Au2In3Sb5 (space group C2/m) by r²SCAN => density 8.569 g/cm³, mean distance to the nearest neighbour 2.878 Å, lattice constant a 14.04 Å, lattice constant b 4.158 Å, lattice constant c 10.33 Å, β of the conventional cell 120.0 °
In2La6N (space group Fm-3m) by GGA-PBEsol => density 6.962 g/cm³, mean distance to the nearest neighbour 2.714 Å, lattice constant a 10.09 Å, mean distance from the La site to its first shell of neighbours 2.469 Å
Co7Fe (space group P-6m2) by GGA-PBEsol => density 9.289 g/cm³, mean distance to the nearest neighbour 2.451 Å, lattice constant a 4.915 Å, lattice constant c 4.003 Å, mean distance from the Fe site to its 12 nearest neighbours 2.457 Å
Sn3WS4Se4 (space group Pm) by r²SCAN+rVV10 => density 5.608 g/cm³, mean distance to the nearest neighbour 2.544 Å, lattice constant a 6.588 Å, lattice constant b 3.650 Å, lattice constant c 12.12 Å, β of the conventional cell 90.62 °
SbOBr3 (space group C2/m) by r²SCAN+D3(BJ) => density 4.788 g/cm³, mean distance to the nearest neighbour 2.319 Å, lattice constant a 13.41 Å, lattice constant b 3.828 Å, lattice constant c 11.66 Å, β of the conventional cell 118.9 °
Cu5ScSb (space group P4/mmm) by r²SCAN => density 7.334 g/cm³, mean distance to the nearest neighbour 2.648 Å, lattice constant a 3.730 Å, lattice constant c 7.884 Å, mean distance from the Cu site to its first shell of neighbours 2.684 Å
MgHfYAg (space group P4mm) by r²SCAN => density 7.207 g/cm³, mean distance to the nearest neighbour 3.010 Å, lattice constant a 3.280 Å, lattice constant c 8.558 Å, mean distance from the Y site to its 12 nearest neighbours 3.360 Å
IrSi (space group Pmmn) by r²SCAN => density 13.43 g/cm³, mean distance to the nearest neighbour 2.430 Å, lattice constant a 2.863 Å, lattice constant b 3.672 Å, lattice constant c 5.183 Å, mean distance from the Ir site to its 10 nearest neighbours 2.683 Å; vs experimental value: IrSi (Pnma): density 13.1 g/cm³
Cu4AuTb (space group F-43m) by GGA-PBEsol => density 11.77 g/cm³, mean distance to the nearest neighbour 2.610 Å, lattice constant a 7.009 Å, mean distance from the Tb site to its 16 nearest neighbours 2.939 Å; vs experimental value: a = 7.175 Å (AuBe5 type)
KBrI6 (space group C2/m) by GGA-PBEsol => density 3.975 g/cm³, mean distance to the nearest neighbour 2.901 Å, lattice constant a 9.023 Å, lattice constant b 12.20 Å, lattice constant c 7.573 Å, β of the conventional cell 118.1 °
WTe2 (space group P6_3mc) by r²SCAN+rVV10 => density 9.504 g/cm³, mean distance to the nearest neighbour 2.736 Å, lattice constant a 3.527 Å, lattice constant c 14.24 Å, mean distance from the W site to its 6 nearest neighbours 2.736 Å; vs experimental value: WTe2 (orthorhombic, Pmn21): density 9.43 g/cm³ (298 K)
ZrVSi2O7 (space group C2), spins alternating (010) planes by r²SCAN => density 4.000 g/cm³, mean distance to the nearest neighbour 1.711 Å
Hf2LaMg3 (space group P4/mmm) by r²SCAN => density 6.569 g/cm³, mean distance to the nearest neighbour 3.136 Å, lattice constant a 3.199 Å, lattice constant c 14.05 Å, mean distance from the Hf site to its 13 nearest neighbours 3.237 Å
C3H9IGe (space group P2_1/m) by rVV10 => density 2.278 g/cm³, mean distance to the nearest neighbour 1.269 Å, lattice constant a 6.558 Å, lattice constant b 8.118 Å, lattice constant c 6.741 Å, β of the conventional cell 96.34 °
Zn2Hg2SnSe5 (space group R3m) by r²SCAN => density 6.223 g/cm³, mean distance to the nearest neighbour 2.588 Å, lattice constant a 4.174 Å, lattice constant c 55.47 Å, mean distance from the Sn site to its 4 nearest neighbours 2.908 Å
CoFeTiGe (space group F-43m) by r²SCAN => density 8.124 g/cm³, mean distance to the nearest neighbour 2.500 Å, lattice constant a 5.773 Å, mean distance from the Ti site to its 8 nearest neighbours 2.500 Å